Relaxed structures from a DFT study of Cd on Ga's site next to O on P's site in GaP (F-43m)

They can include metastable forms, forms that only their symmetry keeps from distorting, and reference structures, such as a clean host or a free molecule. Many lattices were held, and may come from another functional. Learned potentials proposed many of the starting structures, and made any amorphous part.

A supercell with the defect (1 Cd, 107 Ga, 1 O and 107 P atoms, charge -2), relaxed in r2SCAN:
216
Lattice="0 0 16.3558 0 16.3559 0 -16.3559 0 0" pbc="T T T"
Ga -13.632 2.726 -0.001
Ga -8.176 2.736 -0.001
Ga -8.161 8.167 0.008
Ga -10.905 10.885 0.004
Ga -5.448 10.892 0.003
Ga -0.002 10.904 0.009
Ga -8.181 13.619 -0.001
Ga -0.035 5.432 0.057
Ga -5.381 5.463 0.071
Ga -2.74 8.132 0.058
Ga -13.702 8.156 0.073
P -14.98 1.322 1.33
P -1.394 4.031 1.348
P -12.265 4.103 1.347
P -4.099 1.348 1.353
P -9.546 1.371 1.359
P -6.809 4.083 1.364
P -9.539 6.814 1.367
P -12.276 9.534 1.371
P -6.788 9.517 1.374
P -1.382 9.565 1.366
P -9.534 12.248 1.364
P -14.986 12.273 1.363
P -4.101 12.288 1.351
P -12.254 14.984 1.358
P -6.828 14.991 1.358
P -1.364 14.994 1.359
P -3.964 6.72 1.488
P -15.106 6.84 1.478
Ga -2.722 0.012 2.73
Ga -16.329 2.707 2.675
Ga -10.915 2.737 2.723
Ga -5.467 2.701 2.734
Ga -13.656 5.435 2.727
Ga -8.167 5.45 2.728
Ga -5.393 8.132 2.712
Ga -10.914 8.167 2.737
Ga -13.604 10.931 2.734
Ga -8.162 10.884 2.727
Ga -2.737 10.935 2.715
Ga -16.353 13.636 2.727
Ga -10.89 13.627 2.723
Ga -5.458 13.639 2.725
Ga -13.62 16.352 2.719
Ga -8.194 16.351 2.724
Ga -0.087 8.313 2.884
Ga -2.423 5.442 3.03
P -15 4.066 4.024
P -6.84 1.338 4.089
P -12.268 1.365 4.088
P -1.367 1.378 4.085
P -4.104 4.031 4.058
P -9.544 4.095 4.088
P -12.29 6.821 4.092
P -6.795 6.808 4.087
P -9.537 9.534 4.09
P -14.935 9.611 4.122
P -4.085 9.565 4.069
P -12.245 12.287 4.097
P -6.812 12.265 4.089
P -1.357 12.276 4.095
P -14.989 15 4.089
P -9.542 14.987 4.091
P -4.092 14.994 4.088
O -1.146 7.714 4.305
Cd -0.452 5.614 4.999
Ga -10.9 0.013 5.445
Ga -0.009 0.018 5.443
Ga -8.17 2.737 5.449
Ga -13.667 2.756 5.413
Ga -5.395 5.432 5.417
Ga -10.921 5.458 5.445
Ga -8.165 8.166 5.444
Ga -2.568 8.312 5.365
Ga -2.776 2.707 5.479
Ga -13.654 8.172 5.498
Ga -16.329 10.935 5.478
Ga -10.897 10.902 5.455
Ga -5.443 10.904 5.45
Ga -13.618 13.65 5.456
Ga -8.181 13.622 5.452
Ga -2.725 13.636 5.454
Ga -5.474 16.339 5.455
P -15.079 6.808 6.729
P -3.974 6.84 6.702
P -4.122 1.322 6.828
P -15.002 1.379 6.806
P -9.544 1.38 6.814
P -12.296 4.104 6.802
P -6.795 4.104 6.805
P -1.427 4.066 6.807
P -9.541 6.815 6.811
P -6.801 9.534 6.808
P -12.255 9.551 6.82
P -14.971 12.302 6.836
P -9.535 12.261 6.821
P -4.089 12.274 6.822
P -12.257 15.011 6.82
P -6.832 14.981 6.823
P -1.362 15 6.818
P -1.33 9.611 6.872
Ga -0.039 2.756 8.141
Ga -13.701 5.508 8.107
Ga -5.379 8.156 8.106
Ga -13.638 0.023 8.169
Ga -8.186 0.009 8.176
Ga -5.453 2.727 8.176
Ga -10.924 2.751 8.162
Ga -2.725 5.435 8.152
Ga -8.167 5.455 8.168
Ga -16.31 8.172 8.154
Ga -10.906 8.177 8.18
Ga -13.623 10.906 8.185
Ga -8.168 10.892 8.178
Ga -2.717 10.931 8.204
Ga -16.352 13.65 8.189
Ga -10.902 13.632 8.177
Ga -5.456 13.629 8.182
Ga -2.733 16.352 8.188
P -12.27 1.379 9.537
P -6.823 1.367 9.542
P -1.364 1.365 9.54
P -15.006 4.104 9.511
P -9.545 4.1 9.533
P -4.105 4.103 9.542
P -12.287 6.81 9.521
P -6.782 6.825 9.508
P -1.36 6.82 9.517
P -9.534 9.535 9.545
P -4.081 9.534 9.531
P -12.259 12.271 9.548
P -6.813 12.258 9.547
P -9.542 14.996 9.543
P -14.988 9.551 9.553
P -1.355 12.287 9.562
P -14.987 15.011 9.55
P -4.094 14.985 9.554
Ga -10.91 0.009 10.897
Ga -5.456 0.005 10.904
Ga -0.007 0.013 10.908
Ga -8.186 2.734 10.899
Ga -2.729 2.737 10.892
Ga -13.646 2.751 10.884
Ga -10.914 5.464 10.894
Ga -5.456 5.455 10.905
Ga -0.007 5.458 10.886
Ga -13.628 8.177 10.902
Ga -8.16 8.17 10.894
Ga -2.715 8.167 10.893
Ga -16.352 10.902 10.91
Ga -10.9 10.899 10.908
Ga -5.448 10.885 10.902
Ga -13.631 13.632 10.905
Ga -8.178 13.628 10.903
Ga -2.728 13.627 10.918
P -14.993 1.38 12.264
P -9.544 1.366 12.263
P -4.093 1.371 12.261
P -12.275 4.1 12.263
P -6.823 4.095 12.266
P -1.364 4.095 12.264
P -14.997 6.815 12.267
P -9.538 6.815 12.27
P -4.085 6.814 12.268
P -12.263 9.535 12.273
P -6.808 9.528 12.274
P -1.362 9.534 12.271
P -4.087 12.248 12.274
P -14.987 12.261 12.273
P -9.538 12.264 12.27
P -12.265 14.996 12.265
P -6.816 14.99 12.267
P -1.361 14.987 12.265
Ga -13.632 0.009 13.621
Ga -8.179 0.001 13.629
Ga -10.908 2.734 13.621
Ga -5.453 2.736 13.631
Ga -0.003 2.737 13.638
Ga -13.64 5.455 13.641
Ga -8.165 5.459 13.643
Ga -2.724 5.45 13.64
Ga -10.914 8.17 13.647
Ga -5.444 8.167 13.646
Ga -0.008 8.166 13.642
Ga -13.63 10.892 13.64
Ga -8.177 10.893 13.63
Ga -2.725 10.884 13.646
Ga -10.905 13.628 13.63
Ga -5.453 13.618 13.627
Ga 0 13.622 13.626
Ga -2.728 16.351 13.613
P -1.363 1.338 14.968
P -12.266 1.367 14.984
P -6.818 1.365 14.989
P -15.003 4.104 15.013
P -9.542 4.094 14.985
P -4.088 4.083 14.999
P -12.3 6.825 15.026
P -6.784 6.797 15.023
P -1.364 6.808 15.013
P -15 9.533 15.007
P -9.533 9.528 14.999
P -4.078 9.517 15.019
P -12.26 12.258 14.995
P -6.815 12.255 14.993
P -1.363 12.265 14.995
P -14.985 14.981 14.975
P -9.541 14.99 14.992
P -4.094 14.991 14.979
Ga -2.718 2.701 16.341
Ga -2.727 13.639 16.349
Ga -16.353 16.338 16.334
Ga -10.904 0.005 16.352
Ga -10.903 5.455 16.352
Ga -13.626 13.629 16.351
Ga -5.455 16.351 16.352
